formula	symmetry	system	theory	remark	result
NbAs	I41md	cleavage on the (001) plane, NbAs-type structure	r²SCAN	this method missed its lab check; r2SCAN probably overstates the clean faces' magnetism; the clean faces are a reconstruction, which may need heat to form; leaves out plastic flow and lattice trapping	ideally brittle (Griffith) mode I toughness, minimised over crack front orientation 0.71 MPa m^0.5; maximum Griffith mode-I fracture toughness over crack-front directions 0.73 MPa m^0.5
Ga3AlP4	P-43m	interstitial C, an ordered alloy, with the pure elements as reservoirs	HSE	a lower state may be missing; not checked against measurements	defect formation energy at mid-gap 4.76 eV; favored charge state for the Fermi level at the gap center 0.00 e; formation energy at the VBM for charge state +2 3.80 eV; formation energy at the VBM for charge state +1 3.95 eV; formation energy at the VBM for charge state 0 4.76 eV; formation energy at the VBM for charge state -1 6.18 eV
GaN (gallium nitride)	-	Li_Ga–S_N pair, net spin 2 μB at charge +1 and 1 μB at charge 0	HISS + one-dimensional multiphonon theory with HSE06 coupling	such values missed their lab check badly, and real capture can be far faster	σp(T = 300 K) for direct multiphonon capture of a hole at a defect of charge 0 2.4e-14 cm²
an NbOI2-type monolayer of NbOClI (Cl above, I below)	-	in a form with no polar shift, on its own relaxed lattice	r2SCAN+rVV10	not checked against measurements	total energy with respect to the polar structure 11.30 meV per 8-atom cell
a-Al2O3 with OH coverage of 7.2 nm⁻²	-	surface O atom (bonded to H and Al, and to Zr of the adsorbate; 0.5 Å below the adsorbate-free surface's top heavy atom) beside reacted Zr(NEtMe)4 (turned into C12H33N4Zr (with H from the slab, on O)), coverage 0.45 per nm²	r2SCAN on r2SCAN+rVV10 geometries	one small patch, and a learned potential made the glass; the surface is metastable, as it has a lower form; other products may be lower	ground-state partial charge on O from Bader analysis -1.43 e; final-state partial charge on O from Bader analysis, including the charge of the core hole -0.90 e
CF2 adsorbed on α-quartz SiO2(10-10) with 7.6 vicinal silanols per nm²	-	coverage 0.76 per nm², intact	r2SCAN+rVV10	this method missed its lab check; at best metastable, as a reacted form is lower in r2SCAN+rVV10	E_slab+ads − E_slab − E_ads,free -0.48 eV
Ge(100)-(2×1), with one OH and one H on each dimer, and every OH on the same side of the row, after replacing 3.1 OH per nm² by F	-	1.28 nm² cell	r2SCAN+rVV10	-	q_F from Bader charge analysis, averaged over added F with 1 Ge in the first coordination shell -0.71 e; mean F-Ge bond length for added F bonded to 1 Ge 1.752 Å
the reaction CH3CH2I* → CH3CHI* + H* on Ir(111) precovered with 1.9 (Cp) per nm²	-	1.61 nm² cell	harmonic transition-state theory on r2SCAN+rVV10//rev-vdW-DF2	the same calculation in rev-vdW-DF2 missed its lab check on clean surfaces' barriers; the layer has a lower arrangement that the search missed; any barrier to entering the layer is left out; further bonds break past the saddle	log₁₀ of the reaction probability per gas-surface collision at 300 °C, without blocking by the layer -2.6
LiRh3	Imm2	-	r²SCAN	not checked against measurements	open-sheet share of the Fermi surface area 78 %; closed hole pocket share of the Fermi surface area 17 %; closed electron pockets, proportion of FS area 5 %
amorphous In-Ga-Zn oxide (In:Ga:Zn = 1:4:1)	-	O atom (bonded to 3 Ga; 3.69 Å from the defect) at interstitial H (charge +1; as a hydroxyl; nearest metals Ga at 2.4 Å, Ga at 2.6 Å, In at 2.6 Å, Zn at 2.8 Å and In at 3.3 Å)	r²SCAN	such values missed their lab check; a learned potential made the glass; includes a lasting rearrangement of the glass; the sign means little, as η is near 1	¹⁷O quadrupolar coupling constant C_Q 6.19 MHz; asymmetry ηQ of the quadrupole coupling tensor 0.92
Si-rich hydrogenated amorphous silicon nitride (a-SiN:H, 13 at.% H, Si52N56H16 supercell)	-	reaction Si-H + NH3 → Si-NH2 + H2 of one molecule with one Si-H bond, at one 1.49 Å bond picked for a low product, with the attacked Si bonded to 1 H, 2 N and 1 Si, and the leaving H to 1 Si	transition-state theory on r2SCAN+rVV10	not checked against measurements; the glass is a bond-switching model; no tunnelling or back reaction	log10 of the pre-exponential factor in s⁻¹ at 25 °C, including the zero-point contribution 13.9; intrinsic rate constant at 400 °C with the molecule in place at the bond (log10 of the value in s⁻¹) 3.8; log10 per-bond rate (s⁻¹, equilibrated with 1 bar of gas, 400 °C) -0.1; log10 of the pre-exponential factor in s⁻¹ at 400 °C, including the zero-point contribution 12.8; intrinsic rate constant at 900 °C with the molecule in place at the bond (log10 of the value in s⁻¹) 7.3; log10 per-bond rate (s⁻¹, equilibrated with 1 bar of gas, 900 °C) 2.3
H_i defect in amorphous In-W oxide, cation ratio In:W = 5:1	-	mean over samples	HSE06 (relaxed in HSE06) + transition-state theory with r2SCAN prefactors	a learned potential made the glass; the activation energy is too high, to judge by measurements on In-Ga-Zn oxides	lg(D / cm² s⁻¹) at 100 °C for q = +1 -18.8; lg(D / cm² s⁻¹) at 200 °C for q = +1 -15.1; lg(D / cm² s⁻¹) at 300 °C for q = +1 -12.6; lg(D / cm² s⁻¹) at 400 °C for q = +1 -10.9
Si2N2O	Cmc21	C on N's site next to P on Si's site, charge -1, spin 1/2, about C1 symmetry, nucleus: N with 2 Si at 1.68 to 1.70 Å and 1 P at 1.86 Å, 1.86 Å from the atom with the most spin	PBEsol on HSE06 geometries	this charge is never the stable one	a_iso(¹⁴N) 75.0 MHz; ¹⁴N anisotropic hyperfine constant b (A∥ = a + 2b) 8.13 MHz; ¹⁴N NQCC -2.17 MHz; ∫(ρ↑ − ρ↓) dV over the atom's Voronoi cell 0.189 electrons
wurtzite ZnO	P63mc	Na on Zn's site next to a vacancy of O, charge +1, C1 but nearly Cs symmetry, atom: the defect's Na, with 3 O as neighbours	r²SCAN	-	maximum eigenvalue of the atom's 3×3 on-site Hessian block (all other atoms frozen) 6.86 eV/Å²; intermediate principal value of the onsite force-constant tensor Φii (all other atoms clamped) 5.87 eV/Å²; on-site force constant along the softest direction (all other atoms fixed) 2.91 eV/Å²
4H-silicon carbide	P6_3mc, #186	C_Si–N_C pair, 4H polytype, charge 0, spin 1/2, on the hexagonal site of C and the quasi-cubic site of Si, about Cs symmetry, nucleus: Si with 4 C at 1.88 to 1.91 Å, 2.66 Å from the atom with the most spin	HSE	the isotropic part lacks core polarization	²⁹Si A-tensor principal component of least magnitude -53.8 MHz; intermediate-magnitude principal value of the ²⁹Si hyperfine tensor -55.4 MHz; largest-magnitude principal value of the ²⁹Si hyperfine tensor -66.2 MHz
MgO	Fm-3m	Mn on Mg's site, net spin 4 μB at charge +1 and 5 μB at charge 0	HISS	such barriers missed their lab check, and real ones can be far lower	Eb,n (classical, CC diagram, q = +1 before capture) 0.97 eV; electron capture barrier from Marcus theory (initial charge state +1) 1.15 eV; Eb (Marcus), hole capture, q = 0 0.19 eV